Crystal, Case, Method, Remark, E_TS relative to the separated reactants [eV], Activation barrier relative to the adsorbed state [eV]
amorphous SiO2 with 4.1 OH/nm², "reaction [C6H4N3]* + RuO4 → [C6H4N3]O2RuO2* at a full inhibitor layer of benzotriazole (bound by benzotriazole + OH* → C6H4N3* + H2O; 2.1 per nm²), less one molecule per cell,, 1.45 nm² cell", optB88-vdW//r²SCAN+rVV10, not checked against measurements; a higher saddle may lie on the way; an unconfirmed saddle; one patch of a glass that a learned potential made; the reference layer relaxed to a lower form; the slab has a lower form, 0.20, 0.77